DFT results

| Crystal | Symmetry | Case | Theory | Remark | Result |
|---|---|---|---|---|---|
| Ti-Pd-Al compound TiPdAl | P63/mmc | (10-10)-oriented surface, 11.5 Å thick film | HSE06 | - | density of states within about 0.2 eV of the Fermi level 0.604 states/eV per atom |
| Mg-Pd-Au compound Mg4Pd5Au | P4/mmm | - | HSE03 | - | density of states within about 0.2 eV of the Fermi level 0.242 states/eV per atom |
| Mg-Ta-Pt compound MgTaPt2 | P4/mmm | (1 1 0)-oriented surface, 8.1 Å thick film | HISS+SOC | - | density of states within about 0.2 eV of the Fermi level 0.459 states/eV per atom |
| Ti-Co-Al compound Ti2Co2Al | P4/mbm | (1 0 0)-oriented surface, 13.5 Å thick film | r²SCAN | - | density of states within about 0.2 eV of the Fermi level 0.592 states/eV per atom |
| Sr-Mg-Pt-Zn compound SrMgPt2Zn | I-4m2 | (1 0 0)-oriented surface, 8.3 Å thick film | r2SCAN+SOC | - | density of states within about 0.2 eV of the Fermi level 0.488 states/eV per atom |
| Sc-Zr-Ru-Co compound ScZrRuCo | F-43m | (1 1 0)-oriented surface, 6.7 Å thick film | GGA-PBEsol | doubtful | density of states within about 0.2 eV of the Fermi level 0.989 states/eV per atom |
| W-Ir-Rh compound W2IrRh | I4/mmm | (1 0 0)-oriented surface, 7.7 Å thick film | rMS-RPBEl | - | density of states within about 0.2 eV of the Fermi level 0.933 states/eV per atom |
| Zr2CoSi (zirconium cobalt silicide) | Pmc21 | (0 1 0)-oriented surface, 10.6 Å thick film | optB88-vdW | - | density of states within about 0.2 eV of the Fermi level 1.038 states/eV per atom |
| Zr-Ir-Rh-Al compound Zr3Ir2RhAl3 | P-62m | - | LDA | - | density of states within about 0.2 eV of the Fermi level 0.584 states/eV per atom |
| Hf2TiN2 (hafnium titanium nitride) | C2/m | (0 0 1)-oriented surface, 11.3 Å thick film | r²SCAN | - | density of states within about 0.2 eV of the Fermi level 0.543 states/eV per atom |
| DyOF | R-3m | (0001) surface, 6.3 Å film | PBEsol+SOC | - | density of states within about 0.2 eV of the Fermi level 2.411 states/eV per atom; largest spin moment on one atom 4.737 μB; largest orbital moment on one atom, in size 2.666 μB |
| HfNb5C4 | C2/m | (100) surface, 19.9 Å film | mBEEF | - | density of states within about 0.2 eV of the Fermi level 0.494 states/eV per atom |
| Ca3IrAl3Si2 (calcium iridium aluminum silicide) | P-62m | (10-10)-oriented surface, 17.8 Å thick film | rMS-RPBEl | - | density of states within about 0.2 eV of the Fermi level 0.591 states/eV per atom |
| Ca2AlF8 (calcium aluminum fluoride) | C2/m | (1 0 0)-oriented surface, 13.1 Å thick film | WC | - | density of states within about 0.2 eV of the Fermi level 1.019 states/eV per atom |
| Ti2Ni3Si4 (titanium nickel silicide) | P-3m1 | - | HSE12s | - | density of states within about 0.2 eV of the Fermi level 0.354 states/eV per atom |
| Sc3Pd2Al3Si (scandium palladium aluminum silicide) | P-62m | (10-10)-oriented surface, 12.2 Å thick film | GGA-PBEsol | - | density of states within about 0.2 eV of the Fermi level 0.524 states/eV per atom |
| Cr-Rh compound CrRh3 | I4/mmm | (1 0 0)-oriented surface, 5.6 Å thick film | TASK | doubtful | density of states within about 0.2 eV of the Fermi level 1.010 states/eV per atom; spin polarisation near the Fermi level 39.35 %; largest spin moment on one atom 3.820 μB |
| La-Y-Ag-Al compound LaYAgAl | P4mm | (1 1 0)-oriented surface, 10.1 Å thick film | r²SCAN | - | density of states within about 0.2 eV of the Fermi level 0.827 states/eV per atom |
| Hf-Ag compound HfAg | P4/nmm | (0 0 1)-oriented surface, 13.1 Å thick film | r²SCAN | - | density of states within about 0.2 eV of the Fermi level 0.845 states/eV per atom |
| Mg-Pd-Ag compound MgPd6Ag5 | Cmmm | (0 1 0)-oriented surface, 6.0 Å thick film | r²SCAN | doubtful | density of states within about 0.2 eV of the Fermi level 0.542 states/eV per atom |
| Y2CuAl3 | Cm | - | vdW-DF3-opt1 | - | density of states within about 0.2 eV of the Fermi level 0.679 states/eV per atom |
| Li2Ta3N5 (lithium tantalum nitride) | C2/m | (0 0 1)-oriented surface, 9.6 Å thick film | r²SCAN | - | density of states within about 0.2 eV of the Fermi level 0.172 states/eV per atom |
| Y2Pt6P (yttrium platinum phosphide) | R-3m | (0001)-oriented surface, 22.7 Å thick film | r2SCAN+SOC | - | density of states within about 0.2 eV of the Fermi level 0.295 states/eV per atom |
| Mg-Zr-Mo compound MgZr2Mo | P4/mmm | (1 1 0)-oriented surface, 7.2 Å thick film | HSE12s | - | density of states within about 0.2 eV of the Fermi level 1.005 states/eV per atom |
| BaCaZn | C2/m | - | HSE06 | - | density of states within about 0.2 eV of the Fermi level 0.933 states/eV per atom |
| gallium(0 1 0) surface | Cmcm | 8.0 Å thick film | r²SCAN | - | density of states within about 0.2 eV of the Fermi level 0.471 states/eV per atom |
| Mg-Y-Sc-Al compound MgYScAl | F-43m | - | HSE06 | - | density of states within about 0.2 eV of the Fermi level 0.430 states/eV per atom; mean Fermi velocity 4.957 10⁵ m/s |
| Mg-Ni-Ga compound MgNi2Ga | P4/mmm | (1 1 0)-oriented surface, 4.1 Å thick film | LDA | doubtful | density of states within about 0.2 eV of the Fermi level 0.815 states/eV per atom |
| Ti-Ru-Rh-In compound TiRuRhIn | F-43m | (1 1 0)-oriented surface, 8.8 Å thick film | N12 | - | density of states within about 0.2 eV of the Fermi level 0.580 states/eV per atom |
| Co-Pt-Ni-Al compound CoPtNi2Al2 | P4mm | (1 1 0)-oriented surface, 4.0 Å thick film | GGA-PBEsol | - | density of states within about 0.2 eV of the Fermi level 0.881 states/eV per atom; spin polarisation near the Fermi level -23.01 %; largest spin moment on one atom 1.231 μB |
| Hf2TiTe6 (hafnium titanium telluride) | R-3 | free-standing 2D crystal, 2 ML | rMS-RPBEl | doubtful: the k-mesh, or the interpolation on it, may be too coarse | density of states within about 0.2 eV of the Fermi level 0.341 states/eV per atom |
| BaGeAs | - | slab model of the (11-20) surface, approximately 9 Å thick | HSE06 | - | density of states within about 0.2 eV of the Fermi level 0.315 states/eV per atom |